DFT results

SevenNet-l3i5 (machine-learned potential) predicts that SnRhF6 in R-3 has a C<sub>44</sub> of 40.06 GPa, a Voigt-Reuss-Hill Poisson ratio ν<sub>VRH</sub> of 0.255, a longitudinal sound speed in the polycrystalline material of 3.732 km/s, a polycrystalline shear wave velocity of 2.139 km/s and a θ<sub>D</sub> from elastic constants of 292.7 K.
SevenNet-0 (machine-learned potential) gives cesium hexafluorouranate(V) in R-3, No. 148 a C<sub>44</sub> of 6.83 GPa, a Voigt-Reuss-Hill Poisson ratio ν<sub>VRH</sub> of 0.253, a longitudinal sound speed in the polycrystalline material of 2.528 km/s, a polycrystalline shear wave velocity of 1.454 km/s and a θ<sub>D</sub> from elastic constants of 174.5 K.
PET-OMat-S (machine-learned potential) predicts that FeCuBi2O6 in R3 (remark: not the ground state) has a C<sub>44</sub> of 49.84 GPa, a Voigt-Reuss-Hill Poisson ratio ν<sub>VRH</sub> of 0.292, a longitudinal sound speed in the polycrystalline material of 4.532 km/s, a polycrystalline shear wave velocity of 2.456 km/s and a θ<sub>D</sub> from elastic constants of 351.8 K.
PET-OMat-S (machine-learned potential) predicts that Ta<sub>7</sub>CrAu<sub>4</sub> in I4mm, No. 107 has a C<sub>44</sub> of 54.79 GPa, a Voigt-Reuss-Hill Poisson ratio ν<sub>VRH</sub> of 0.373, a longitudinal sound speed in the polycrystalline material of 3.952 km/s, a polycrystalline shear wave velocity of 1.781 km/s and a θ<sub>D</sub> from elastic constants of 230.6 K.
PBEsol gives PdAgZnGa in F-43m a C<sub>44</sub> of 62.18 GPa and a Voigt-Reuss-Hill Poisson ratio ν<sub>VRH</sub> of 0.403.
PET-OMat-S (machine-learned potential) gives HfW<sub>3</sub>C<sub>2</sub>N<sub>2</sub> in R-3m, No. 166 a C<sub>44</sub> of 183.2 GPa, a Voigt-Reuss-Hill Poisson ratio ν<sub>VRH</sub> of 0.376, a longitudinal sound speed in the polycrystalline material of 5.341 km/s, a polycrystalline shear wave velocity of 2.382 km/s and a θ<sub>D</sub> from elastic constants of 361.4 K.
PET-OMat-S (machine-learned potential) predicts that FePbTeO<sub>6</sub> in P312, No. 149 (remark: doubtful: it relaxed to a cell whose proportions differ from the given one's by over 8%) has a C<sub>44</sub> of 46.63 GPa, a Voigt-Reuss-Hill Poisson ratio ν<sub>VRH</sub> of 0.270, a longitudinal sound speed in the polycrystalline material of 4.840 km/s, a polycrystalline shear wave velocity of 2.715 km/s and a θ<sub>D</sub> from elastic constants of 377.2 K.
r2SCAN gives Mg<sub>4</sub>LaGe<sub>3</sub> in P4/mmm, No. 123 a C<sub>44</sub> of 26.45 GPa, a Voigt-Reuss-Hill Poisson ratio ν<sub>VRH</sub> of 0.261, a longitudinal sound speed in the polycrystalline material of 4.994 km/s, a polycrystalline shear wave velocity of 2.841 km/s and a θ<sub>D</sub> from elastic constants of 335.6 K.
SevenNet-0 (machine-learned potential) predicts that Pt<sub>2</sub>Cu<sub>3</sub> in I4/mmm, No. 139 has a C<sub>44</sub> of 80.18 GPa, a Voigt-Reuss-Hill Poisson ratio ν<sub>VRH</sub> of 0.372, a longitudinal sound speed in the polycrystalline material of 4.060 km/s, a polycrystalline shear wave velocity of 1.833 km/s and a θ<sub>D</sub> from elastic constants of 258.1 K.
SevenNet-0 (machine-learned potential) predicts that LaGaH4F2 in I4/mmm has a C<sub>44</sub> of 5.49 GPa and a Voigt-Reuss-Hill Poisson ratio ν<sub>VRH</sub> of 0.253.
MACE-MPA-0 (machine-learned potential) predicts that CdZn3Se4 in I-42m has a C<sub>44</sub> of 31.35 GPa, a Voigt-Reuss-Hill Poisson ratio ν<sub>VRH</sub> of 0.318, a longitudinal sound speed in the polycrystalline material of 3.932 km/s, a polycrystalline shear wave velocity of 2.031 km/s and a θ<sub>D</sub> from elastic constants of 230.9 K.
r2SCAN predicts that Ta2Ni in I4/mmm has a C<sub>44</sub> of 59.70 GPa.
PET-MAD-S 1.6 (machine-learned potential) gives AgLi2AsTe4 in I-42m a C<sub>44</sub> of 5.84 GPa, a Voigt-Reuss-Hill Poisson ratio ν<sub>VRH</sub> of 0.386, a longitudinal sound speed in the polycrystalline material of 2.775 km/s, a polycrystalline shear wave velocity of 1.196 km/s and a θ<sub>D</sub> from elastic constants of 129.5 K.
MACE-MPA-0+D3(BJ) (machine-learned potential) gives CdCu<sub>2</sub>I<sub>4</sub> in I-42m, No. 121 a C<sub>44</sub> of 13.19 GPa, a Voigt-Reuss-Hill Poisson ratio ν<sub>VRH</sub> of 0.321, a longitudinal sound speed in the polycrystalline material of 2.487 km/s, a polycrystalline shear wave velocity of 1.278 km/s and a θ<sub>D</sub> from elastic constants of 134.3 K.
LDA gives LiVPtHg in F-43m, No. 216 a C<sub>44</sub> of 69.72 GPa, a Voigt-Reuss-Hill Poisson ratio ν<sub>VRH</sub> of 0.394, a longitudinal sound speed in the polycrystalline material of 4.030 km/s, a polycrystalline shear wave velocity of 1.688 km/s and a θ<sub>D</sub> from elastic constants of 232.9 K.
MACE-MPA-0 (machine-learned potential) gives Pb<sub>3</sub>SnCd<sub>2</sub>S<sub>6</sub> in P-3m1, No. 164 a C<sub>44</sub> of 25.51 GPa, a Voigt-Reuss-Hill Poisson ratio ν<sub>VRH</sub> of 0.353, a longitudinal sound speed in the polycrystalline material of 3.571 km/s, a polycrystalline shear wave velocity of 1.702 km/s and a θ<sub>D</sub> from elastic constants of 196.3 K.
MACE-MPA-0+D3(BJ) (machine-learned potential) gives Bi<sub>2</sub>LaInO<sub>6</sub> in R3, No. 146 a C<sub>44</sub> of 28.66 GPa, a Voigt-Reuss-Hill Poisson ratio ν<sub>VRH</sub> of 0.407, a longitudinal sound speed in the polycrystalline material of 3.636 km/s, a polycrystalline shear wave velocity of 1.441 km/s and a θ<sub>D</sub> from elastic constants of 193.6 K.
PET-OMat-S (machine-learned potential) predicts that Gd<sub>2</sub>PdAl<sub>4</sub>Si<sub>2</sub> in I4/mmm, No. 139 has a C<sub>44</sub> of 50.98 GPa, a Voigt-Reuss-Hill Poisson ratio ν<sub>VRH</sub> of 0.261, a longitudinal sound speed in the polycrystalline material of 5.341 km/s, a polycrystalline shear wave velocity of 3.038 km/s and a θ<sub>D</sub> from elastic constants of 375.3 K.
SevenNet-l3i5 (machine-learned potential) gives Ba<sub>2</sub>ScS<sub>4</sub> in I4/mmm, No. 139 a C<sub>44</sub> of 10.53 GPa, a Voigt-Reuss-Hill Poisson ratio ν<sub>VRH</sub> of 0.338, a longitudinal sound speed in the polycrystalline material of 4.352 km/s, a polycrystalline shear wave velocity of 2.151 km/s and a θ<sub>D</sub> from elastic constants of 236.7 K.
r²SCAN+D3(BJ) gives joséite-B (Bi<sub>4</sub>Te<sub>2</sub>S) a C<sub>44</sub> of 21.51 GPa and a Voigt-Reuss-Hill Poisson ratio ν<sub>VRH</sub> of 0.270.
PET-OMAD-S (machine-learned potential) gives Ag<sub>8</sub>In in I4/mmm, No. 139 a C<sub>44</sub> of 45.77 GPa, a Voigt-Reuss-Hill Poisson ratio ν<sub>VRH</sub> of 0.349, a longitudinal sound speed in the polycrystalline material of 3.830 km/s, a polycrystalline shear wave velocity of 1.845 km/s and a θ<sub>D</sub> from elastic constants of 239.8 K.
SevenNet-l3i5 (machine-learned potential) predicts that MnSiN2 in P63/mmc (remark: not the ground state; doubtful: it relaxed to a cell whose proportions differ from the given one's by over 8%) has a C<sub>44</sub> of 44.93 GPa, a Voigt-Reuss-Hill Poisson ratio ν<sub>VRH</sub> of 0.335, a longitudinal sound speed in the polycrystalline material of 7.400 km/s, a polycrystalline shear wave velocity of 3.686 km/s and a θ<sub>D</sub> from elastic constants of 551.6 K.
SevenNet-0 (machine-learned potential) predicts that VCoGe<sub>2</sub> in P4/nmm, No. 129 (remark: doubtful: it relaxed to a cell whose proportions differ from the given one's by over 8%) has a C<sub>44</sub> of 27.27 GPa, a Voigt-Reuss-Hill Poisson ratio ν<sub>VRH</sub> of 0.408, a longitudinal sound speed in the polycrystalline material of 4.717 km/s, a polycrystalline shear wave velocity of 1.860 km/s and a θ<sub>D</sub> from elastic constants of 261.5 K.
PET-MAD-S 1.6 (machine-learned potential) gives MgSnB<sub>4</sub> in P6/mmm, No. 191 a C<sub>44</sub> of 61.10 GPa, a Voigt-Reuss-Hill Poisson ratio ν<sub>VRH</sub> of 0.205, a longitudinal sound speed in the polycrystalline material of 7.656 km/s, a polycrystalline shear wave velocity of 4.662 km/s and a θ<sub>D</sub> from elastic constants of 692.0 K.